Computed values

Compound; Space group; Case; Functional; Remark; Result
intralayer C interstitial in free-standing monolayer 2H-MoSe₂; -; -; r2SCAN+rVV10; "the same atoms are lower as another defect; not checked against measurements"; binding energy of the free neutral atom to the sheet (positive if bound) 3.91 eV
Si₃N₄(0001) (β phase, starting termination 6.0 F/nm² and 6.0 NH/nm², then N → 3 F at 2.7 sites/nm²); -; surface unit cell of 1.50 nm²; HSE06//r2SCAN+rVV10; "a rebuilt layer, which a real surface needn't reach; this coverage is unstable against its neighbours, or a lower structure was missed"; "E_VBM − E_vac for the upper half of the slab -7.84 eV; lowest unoccupied eigenvalue of the upper half of the slab, aligned to the vacuum level -1.51 eV"
In-Ga-Zn oxide (amorphous, 2:1:1 metal atomic ratio); -; "O atom (bonded to 4 In; 3.06 Å from the defect) at an O vacancy (charge 0; the missing O was bonded to 3 In; nearest metals In at 1.7 Å, In at 1.9 Å, In at 2.3 Å, In at 3.1 Å and Ga at 3.3 Å)"; r²SCAN; "such values missed their lab check; a learned potential made the glass"; "oxygen-17 quadrupolar coupling C_Q 2.86 MHz; electric field gradient asymmetry parameter 0.78"
clean W(110); -; "reaction [C2H3O2]* + Zr(NMe2)4 → NMe2* + [C2H3O2]Zr(NMe2)3* (Zr(NMe2)4 = tetrakis(dimethylamido)zirconium) at a full inhibitor layer of acetic acid (bound by AcOH → C2H3O2* + ½ H2; 7.4 per nm²), less one molecule per cell,, 1.48 nm² surface unit cell, gas-phase pressure of 10 Pa"; transition-state theory on rev-vdW-DF2//r2SCAN+rVV10; "not checked against measurements; from a constrained structure, not a true saddle; with estimated vibrations"; lg(k/s⁻¹) for the reaction starting from the adsorbed state, 250 °C -41.5
fluorinated α-Al2O3(0001), with 10.2 F per nm²; -; ligand transfer F* + SiHCl(CH3)2 → Cl* + SiHF(CH3)2, which hands Cl to a top Al atom (originally bonded to 2 O and 2 F), 1.37 nm² cell; transition-state theory on HSE06-D3(BJ)//r2SCAN+rVV10; "r2SCAN+rVV10 missed its lab check on barriers; the starting site has a lower form"; "log10 of the rate per empty site in s⁻¹ for gas-phase reactant at 1 Torr crossing the barrier at 150 °C 3.1; log10 of the rate per empty site in s⁻¹ for gas-phase reactant at 1 Torr crossing the barrier at 250 °C 2.6; log10 of the rate per empty site in s⁻¹ for gas-phase reactant at 1 Torr crossing the barrier at 350 °C 2.3; log10(k/s⁻¹) from the adsorbed state at 150 °C 6.7; log10(k/s⁻¹) from the adsorbed state at 250 °C 7.7; log10(k/s⁻¹) from the adsorbed state at 350 °C 8.5"
Si-Si oxidation step for Si in HF/H₂O₂/H2O solution (cluster model: SiH₂(SiH₃)-SiH₃); -; extra explicit H2O: 3, etchant: 1 M and preassociated, oxidation: single-step; DLPNO-CCSD(T)/CBS//B3LYP-D4 plus ωB97M-V/SMD solvation; this method missed its lab check; "Gibbs free energy of the reactant complex relative to the separated reactants at 25 °C 29.9 kJ mol⁻¹; Gibbs energy of the transition state relative to the separated reactants (2 Si-O bonds form, Si-Si breaks, O-O breaks and 2 H transfers, 25 °C) 125.6 kJ/mol; ΔG of the product complex vs. separated reactants (25 °C) -472.4 kJ mol⁻¹"
clean Mo(110); -; "reaction SiMe3(NHSiMe3) → C6H18NSi2* + H* (by C-H scission; SiMe3(NHSiMe3) = hexamethyldisilazane), 1.12 nm² surface unit cell"; r2SCAN+rVV10; not checked against measurements; ΔE, separated reactants → adsorbed products, annealed surface -2.24 eV
gas-phase reaction Sb(SH)3 → Sb(SH)2 + SH; -; -; a collision-limit estimate on CCSD(T)//PBE0-D3(BJ); not checked against measurements; "log10 k_∞ (s⁻¹), upper bound, 200 °C -9.4; log10 k_∞ (s⁻¹), upper bound, 300 °C -4.7; log10 k_∞ (s⁻¹), upper bound, 400 °C -1.4"
monoclinic HfO₂, space group P21/c, doped with lanthanum (12.5% of cation sites) and containing 3.12% compensating oxygen vacancies; -; zero pressure, one Hf₂₈La₄O₆₂ SQS; r²SCAN; not checked against measurements; total energy relative to the ferroelectric orthorhombic phase (Pca21) -18.7 meV per formula unit
monoclinic HfO₂; -; C-C pair (C_O–C_O), charge +1, spin 1/2, on the O site with 3 Hf at a mean 2.08 Å and the O site with 3 Hf at a mean 2.08 Å, about C1 symmetry, nucleus: O with 4 Hf at 2.10 to 2.29 Å, 3.63 Å from the atom with the most spin; HSE06; -; p-orbital spin population in the atom's PAW sphere 0.007 electrons
gas-phase reaction SrCp2 → SrCp + Cp; -; -; PBE0-D3(BJ); -; "R(Sr-C_LG) in the reactant, LG = leaving group 2.783 Å; total Wiberg-Mayer bond order to the dissociating ligand 0.35; q_Bader(leaving ligand) in the reactant -0.77 e; ΔE_elec for dissociation into unrelaxed fragments 392 kJ mol⁻¹"
In-Ga-Zn oxide (amorphous, 3:1:1 metal atomic ratio); -; "O atom (bonded to 2 In and 1 Ga; to 3 In and 1 Ga without the defect; 2.72 Å from the defect) at interstitial H (charge -1; as H on metal; nearest metals In at 1.7 Å, In at 2.1 Å, In at 3.1 Å, In at 3.5 Å and Ga at 4.0 Å)"; HSE06 on r2SCAN geometries; "such values missed their lab check; a learned potential made the glass; usually not the lowest form at this charge; includes a lasting rearrangement of the glass"; oxygen-17 quadrupolar coupling C_Q 3.31 MHz
the Σ3 (111)[1-10] symmetric tilt grain boundary in fcc Rh; -; pulled along its normal at 0 K with the lateral lattice held, 12-site bicrystal 2.7 Å across at its narrowest with boundaries 13 Å apart, 450 eV cutoff, strain counted from the clean bicrystal's length, tension positive; r²SCAN; -; "tensile stress at 0% strain 0.1 GPa; tensile stress at 3% strain 14.0 GPa; tensile stress at 6% strain 24.2 GPa; tensile stress at 9% strain 31.4 GPa; tensile stress at 12% strain 36.2 GPa; tensile stress at 13.5% strain 37.8 GPa"
clean Cu(111); -; "reaction RuCp2 → C10H9Ru* + H* (by C-H scission; RuCp2 = bis(cyclopentadienyl)ruthenium) at a full inhibitor layer of butanethiol (bound by BuSH → C4H9S* + ½ H2; 6.1 per nm²), less one molecule per cell,, 1.48 nm² surface unit cell"; rev-vdW-DF2//r2SCAN+rVV10; not checked against measurements; "transition-state energy relative to the separated reactants 2.19 eV; activation barrier relative to the adsorbed state 2.32 eV; shift of the transition-state energy by the inhibitor, inhibited less uninhibited surface, each at its best site 1.72 eV; reaction energy from the separated reactants to the adsorbed products 1.74 eV"
CoAl; #221; freestanding 1.8 nm thick membrane with (110) surface orientation, made, thickness 9 ML, temperature 300 K, current direction [001], resolved by atomic-sphere weights; GGA-PBEsol; -; "fraction of the ballistic conductance carried by layer 1 from the top (Al/Co) 20.8 %; fraction of the ballistic conductance carried by layer 2 from the top (Al/Co) 10.4 %; fraction of the ballistic conductance carried by layer 3 from the top (Al/Co) 8.0 %; fraction of the ballistic conductance carried by layer 4 from the top (Al/Co) 7.1 %; fraction of the ballistic conductance carried by layer 5 from the top (Al/Co) 7.4 %"
gas-phase reaction GeH3(hmds) → GeH3 + hmds; -; hmds: bis(trimethylsilyl)amido; ωB97M(2)//PBE0-D3(BJ); not checked against measurements; bond dissociation enthalpy at 298 K 379.1 kJ mol⁻¹
4H-SiC; P63mc; W on Si's site, on the 2a site with 4 C neighbours at a mean 1.88 Å; DD-RSH-CAM; -; "nearest-neighbour W–C distance, charge state -1 2.04 Å; magnitude of the W displacement from its lattice site for defect charge -1 0.10 Å"
Hf₀.₅Zr₀.₅O₂ + 6.25 at.% Ga (cation basis), orthorhombic Pbca, antipolar, with 1.56% of O sites empty to balance the dopant charge; -; epitaxially strained to the (111) plane of the polar phase at +2% biaxial strain, in its own lowest-energy orientation, single Hf₁₅Zr₁₅Ga₂O₆₃ SQS; GGA-PBEsol; not checked against measurements; film energy relative to the polar orthorhombic phase (Pca2_1) film 4.9 meV per formula unit
gas-phase dissociation TiCl(OEt) → Ti(OEt) + Cl; -; -; PBE0-D3(BJ)//ωB97X-D3(BJ); "not checked against measurements; a ground state's spin is unsure"; energy required to break the bond at T = 0 K 5.22 eV
rhombohedral Sb₂Te₃; -; N at an interstitial site; r2SCAN+rVV10 with HSE06 band edges; "an unsure finite-size correction; a lower state may be missing; spin-orbit coupling matters here, and is left out; a charge may not be stable; this method missed its lab check"; "transition level ε(1-/3-) measured from the VBM 0.29 eV; transition level ε(1-/3-) measured down from the CBM 0.14 eV"
AlMeCl2 adsorbed on bare Si(100), with buckled dimers (p(2×2)); -; coverage 0.85 per nm², reacted: split into AlCl2 (on Si) and CH3 (on Si), 1 Al-C bond opened; r2SCAN+rVV10; "this method missed its lab check; counts from the monomer, though the vapour can be largely dimers; other products may be lower"; ΔE_ads, reactive, from the gas phase (exothermic < 0) -2.56 eV
gaseous ZrCl2I⁻; -; triplet, anion of: dichloroiodozirconium; ωB97X-D3(BJ); a ground state's spin is unsure; zero-point vibrational energy (ZPVE) 0.062 eV
H at an interstitial site in amorphous In-Ga-Zn oxide (In:Ga:Zn = 1:2:1 at. ratio); -; 171-atom model no. 4; DD-PBE0; "a learned potential made the glass; not checked against measurements"; "position of the (+1/-1) defect level below the bottom of the conduction band (energetically most favourable site for each charge, hydride centres only at -1) -0.46 eV; E_c − E(+1/-1), lowest-energy site for each charge state -0.26 eV"
CHCHCCH adsorbed on Mo/Si-terminated tetragonal MoSi2(110); -; -; RPBE//rev-vdW-DF2; the same calculation in rev-vdW-DF2 missed its lab check; energy of formation from CH₄(g) and H₂(g) 5.34 eV
gas-phase dissociation YCl2(OEt)⁻ → YCl2⁻ + OEt; -; -; ωB97M-V//ωB97X-D3(BJ); "not checked against measurements; a structure keeps a stray imaginary mode"; fragmentation energy at 0 K 4.45 eV
Si₀.₅Ge₀.₅(100)(2×1) with two Cl per dimer (one on each atom); -; etch step (*Ge)2(*SiCl)GeCl + HCl(g) → (*Ge)(*SiCl)GeCl2 + *GeH (HCl breaking the Ge-Ge back bond), reacting Ge initially bonded to Cl (2.16 Å), Ge (2.44 Å), Ge (2.45 Å) and Si (2.47 Å), breaking the 2.45 Å bond, cell area 1.22 nm²; HSE06-D3(BJ)//r2SCAN+rVV10; "not checked against measurements; one random arrangement of the alloy"; "adsorption energy E_ads before reaction (negative = exothermic) -0.17 eV; relative energy of the product (separated reactants = 0) 0.41 eV"
gas-phase ligand-exchange reaction MoCl₄ + SiH₂Cl₂ → MoHCl₃ + SiHCl₃; -; -; CCSD(T)//ωB97X-D3(BJ); not checked against measurements; H(products) − H(reactants) at 298 K 8.8 kJ mol⁻¹
a-InGaZnO₄ obtained at a quenching rate of 270 K ps⁻¹; -; "In atom (bonded to 6 O; 3.76 Å from the defect) at interstitial H (charge -1; as H on metal; nearest metals Zn at 1.7 Å, In at 1.8 Å, Ga at 3.0 Å, Zn at 3.0 Å and Ga at 3.5 Å)"; LAK on r2SCAN geometries; "such values missed their lab check, which had only other elements; a learned potential made the glass; usually not the lowest form at this charge"; indium-115 quadrupolar coupling C_Q -174 MHz
Ge-substituted rutile TiO₂ (2 Ge_Ti per 8-f.u. cell); -; stress-free P1 structure, single quasirandom configuration, undistorted rutile axes chosen so that a ≤ b; GGA-PBEsol; "the same calculation in r2SCAN+rVV10 missed its lab check; functionals disagree on whether it's polar; the cell is polar, so this may be a frozen ferroelectric's response; undoped rutile TiO2 comes out much too soft"; "frequency of the soft mode polarized along a 43 cm-1; soft TO mode frequency for E ∥ b 53 cm-1; soft TO mode frequency for E ∥ c 235 cm-1; fractional soft-mode contribution to ε_ion along a 0.18; soft-mode fraction of the ionic dielectric constant along b 0.35; ratio of the soft-mode dielectric strength to the ionic permittivity along c 0.32"
*COOH → *COH + *O over Ni(111); -; -; harmonic transition-state theory on r2SCAN+rVV10//rev-vdW-DF2; the same calculation in rev-vdW-DF2 missed its lab check on barriers; "log10 of the rate constant of the forward reaction in s⁻¹ at 200 °C 1.2; log10 of the rate constant of the forward reaction in s⁻¹ at 300 °C 3.2; log10 of the rate constant of the forward reaction in s⁻¹ at 400 °C 4.6; log10 of the reverse rate constant in s⁻¹ at 300 °C, per site at unit coverages 1.6"
cyclo[CH(SiH)CHCHCHCH] adsorbed on δ-phase Ni₂Si(100) with Ni termination (axes b < a < c); -; -; rev-vdW-DF2; -; r_max(C–C), adsorbate-internal bonds 1.52 Å
gaseous [IrCl(PF3)2]2; -; -; ωB97M-V//PBE0-D3(BJ); -; spin multiplicity 2S+1 of the electronic ground state 1